Simulation summary

According to r2SCAN, Rb4Mg3H10 [I4/mmm] has an electron mass (in the ab plane) of 0.47 m_e.
At the r²SCAN+U level, Tl2Mn(H2P2O7)2·2H2O [P-1] shows an electron mass (at 16° from [11−1]) of 0.83 m_e, an electron mass (at 23° from [1−1−1]) of 1.3 m_e and an electron mass (at 9° from [101]) of 1.8 m_e.
According to r²SCAN+rVV10, Ca3Ag2Br8 [C2/m] has an electron mass (along b) of 0.34 m_e, an electron mass (at 4° from [10−1]) of 0.59 m_e and an electron mass (at 27° from the normal to the ab plane) of 0.68 m_e.
According to r²SCAN+rVV10, Na3SmDy2Se6 [C2/m] has an electron mass (along b) of 0.44 m_e, an electron mass (along a) of 0.44 m_e and an electron mass (normal to the ab plane) of 0.65 m_e.
At the r2SCAN level, Li3TaO4 [I4/mmm] shows an electron mass (in the ab plane) of 0.35 m_e and an electron mass (along c) of 28 m_e.
At the r²SCAN+rVV10 level, Cs3Sr2Br5Cl2 [I4/mmm] shows an electron mass (in the ab plane) of 0.41 m_e and an electron mass (along c) of 0.45 m_e.
According to r²SCAN+rVV10, SeOCl2 [P21/c] has an electron mass (along c) of 1.1 m_e, an electron mass (along b) of 1.4 m_e and an electron mass (normal to the bc plane) of 3.4 m_e.
At the r2SCAN level, α-CsHF2 [I4/mcm] shows an electron mass (in the ab plane) of 0.47 m_e and an electron mass (along c) of 0.69 m_e.
At the r²SCAN+rVV10 level, C20H22Br2N2O2 [P-1] shows an electron mass (at 9° from [101]) of 0.86 m_e and an electron mass (at 20° from a) of 3.2 m_e.
At the r²SCAN+rVV10 level, Ag(C8H6ON4S)(PF6) [Cm] shows an electron mass (along b) of 1.1 m_e and an electron mass (at 4° from c) of 5.6 m_e.
According to r2SCAN, ordered Hf0.5Zr0.5O2 [I41md] has an electron mass (in the ab plane) of 0.80 m_e and an electron mass (along c) of 2.1 m_e.
At the r2SCAN level, PuClF [P-6m2] shows an electron mass (in the ab plane) of 46 m_e and an electron mass (along c) of 1.6 m_e.
At the r²SCAN+U level, ZnV3O8 [Iba2] shows an electron mass (along b) of 4.8 m_e, an electron mass (along c) of 5.4 m_e and an electron mass (along a) of 9.0 m_e.
At the r²SCAN+U level, Li6Mn2O7 [P-1] shows an electron mass (at 23° from the normal to the ac plane) of 5.6 m_e, an electron mass (at 20° from a) of 10 m_e and an electron mass (at 21° from the normal to the ab plane) of 22 m_e.
According to r2SCAN, RbErO2 [R-3m] has an electron mass (in the ab plane) of 0.54 m_e and an electron mass (along c) of 0.65 m_e.
According to r²SCAN+rVV10, C7H15BF3N3O3S [P-1] has an electron mass (at 22° from [011]) of 5.3 m_e and an electron mass (at 9° from a) of 17 m_e.
At the r2SCAN level, Sr2As2S5 [Pca21] shows an electron mass (along b) of 0.32 m_e, an electron mass (along c) of 0.46 m_e and an electron mass (along a) of 0.46 m_e.
According to r²SCAN+rVV10, ZnPd(NH3)4(C2O4)2·4H2O [I222] has an electron mass (along a) of 8.3 m_e, an electron mass (along c) of 9.8 m_e and an electron mass (along b) of 21 m_e.
According to r²SCAN+rVV10, Rb2MnZr3S8 [R3m] has an electron mass (in the ab plane) of 0.70 m_e and an electron mass (along c) of 28 m_e.
According to r2SCAN, CaLaCuGaO5 [Cm] has an electron mass (at 3° from c) of 0.98 m_e and an electron mass (at 3° from the normal to the bc plane) of 1.1 m_e.
At the r²SCAN+rVV10 level, Sb2O2(CO3) [Cm] shows an electron mass (at 3° from a) of 0.56 m_e, an electron mass (at 3° from the normal to the ab plane) of 0.65 m_e and an electron mass (along b) of 0.81 m_e.
According to r²SCAN+rVV10, Cd5GeBr12 [C2/m] has an electron mass (at 3° from the normal to the ab plane) of 0.50 m_e and an electron mass (across that direction) of 0.39 m_e.
According to r2SCAN, AgB3O5 [Pna21] has an electron mass (along b) of 0.61 m_e, an electron mass (along a) of 0.71 m_e and an electron mass (along c) of 0.89 m_e.
According to r²SCAN+U, FeCr2TiO6 [P1] has an electron mass (at 12° from [01−1]) of 3.8 m_e, an electron mass (at 5° from [011]) of 5.6 m_e and an electron mass (at 8° from the normal to the bc plane) of 10 m_e.